Computed values

Within r2SCAN, interstitial C at the asymmetric 70° grain boundary (10 -6 -4 1)/(8 -6 -2 -9) in hcp Ru (site ranked 69 of 94 from the most stable by a learned potential, 0.99 solute atoms per nm²) (remark: not checked against measurements) is found to have a segregation energy relative to the most stable bulk Ru site (negative = bound) of -0.12 eV.